PBEsol predicts that hexagonal MoPt in P-6m2 has a lowest optical phonon frequency at Γ (imaginary shown as negative) of 151.5 cm⁻¹, a ρab (phonon-limited, 300 K) of 9.369 μΩ cm, a phonon contribution to the c-axis resistivity at 300 K of 12.36 μΩ cm, a λ of 0.544 and an electron mean free path at 300 K of 7.632 nm. r2SCAN gives Zn2Hg2Se3Te in P3m1 a lowest optical phonon frequency at Γ (imaginary shown as negative) of 17.31 cm⁻¹. PBEsol gives anti-B-sesquioxide-type magnesium nitride in C2/m a lowest optical phonon frequency at Γ (imaginary shown as negative) of 122.9 cm⁻¹. rVV10 predicts that trigonal HfZr4Se10 in P-3m1 has a lowest optical phonon frequency at Γ (imaginary shown as negative) of 13.82 cm⁻¹. PET-OMat-S (machine-learned potential) predicts that monoclinic RbTlCuAuI4 in C2 (-0.5% [100] uniaxial strain) has a lowest optical phonon frequency at Γ (imaginary shown as negative) of 16.89 cm⁻¹. HSE06 predicts that trigonal HfNb2Au9 in P-3m1 (remark: doubtful: a missing or small moment may come from starting with too little spin, or none) has a lowest optical phonon frequency at Γ (imaginary shown as negative) of -55.91 cm⁻¹. r²SCAN+D3(BJ) gives C2INO in P-1 (at 8 GPa) a lowest optical phonon frequency at Γ (imaginary shown as negative) of 55.95 cm⁻¹. r2SCAN gives tetragonal Ti4CrC4 in I4/m a lowest optical phonon frequency at Γ (imaginary shown as negative) of 198.6 cm⁻¹. r2SCAN predicts that orthorhombic InAl3PAs3 in Pmm2 (-3% strain along [010], no Poisson relaxation) has a lowest optical phonon frequency at Γ (imaginary shown as negative) of 58.82 cm⁻¹, an orientationally averaged electronic relative permittivity εr,∞ of 8.591 and a long-wavelength index of refraction (isotropic average) of 2.931. PET-OMAD-S (machine-learned potential) gives trigonal CaScAu2Ga2 in P-3m1 a lowest optical phonon frequency at Γ (imaginary shown as negative) of 63.48 cm⁻¹. PET-OMat-S (machine-learned potential) gives tetragonal ZrPd5As in P4/mmm a lowest optical phonon frequency at Γ (imaginary shown as negative) of 98.30 cm⁻¹. Stillinger-Weber (force field) predicts that orthorhombic Cd3Hg2Te5 in Imm2 has a lowest optical phonon frequency at Γ (imaginary shown as negative) of 37.83 cm⁻¹. HSE06 gives tetragonal YTiC in P4/nmm a lowest optical phonon frequency at Γ (imaginary shown as negative) of 122.8 cm⁻¹. PBEsol gives CdSnAsSb in R3m (+3% uniaxial strain along [0001]) a lowest optical phonon frequency at Γ (imaginary shown as negative) of 37.74 cm⁻¹. PBEsol gives Li3TbBi2 in P-3m1 a lowest optical phonon frequency at Γ (imaginary shown as negative) of 66.80 cm⁻¹. HSE06+D3(BJ) gives monoclinic indium monotelluride in C2/m (keeping the InSe lattice) a lowest optical phonon frequency at Γ (imaginary shown as negative) of 19.02 cm⁻¹. r2SCAN predicts that InAl3P2As2 in R3m (+1% biaxial strain in the (0001) plane) has a lowest optical phonon frequency at Γ (imaginary shown as negative) of 55.13 cm⁻¹, an orientationally averaged electronic relative permittivity εr,∞ of 8.362, a long-wavelength index of refraction (isotropic average) of 2.892 and a Δn (ne − no) of 0.001. SevenNet-l3i5 (machine-learned potential) gives orthorhombic HfTiB4 in Pmmm a lowest optical phonon frequency at Γ (imaginary shown as negative) of 179.3 cm⁻¹. HSE06 predicts that BaMgAsH in P4/nmm has a lowest optical phonon frequency at Γ (imaginary shown as negative) of 67.95 cm⁻¹. rVV10 predicts that trigonal TiTaS3Se in P3m1 has a lowest optical phonon frequency at Γ (imaginary shown as negative) of 28.48 cm⁻¹. PBEsol gives tetragonal BaTiN2 in I-42d (under 10 GPa pressure) a lowest optical phonon frequency at Γ (imaginary shown as negative) of 83.06 cm⁻¹, an orientationally averaged electronic relative permittivity εr,∞ of 8.147, a long-wavelength index of refraction (isotropic average) of 2.854 and a Δn (ne − no) of -0.240. HSE06+D3 predicts that Zn2Al2Se5 in P-3m1 has a lowest optical phonon frequency at Γ (imaginary shown as negative) of -62.63 cm⁻¹. MACE-MPA-0 (machine-learned potential) gives Ag2ZnSiS3Se in Cm (on the lattice of Ag2CdSiS3Se) a lowest optical phonon frequency at Γ (imaginary shown as negative) of 44.34 cm⁻¹. PET-OMAD-S (machine-learned potential) predicts that rhombohedral manganese metal in R-3m (under biaxial strain of +2% in the (0001) plane) has a lowest optical phonon frequency at Γ (imaginary shown as negative) of 97.80 cm⁻¹.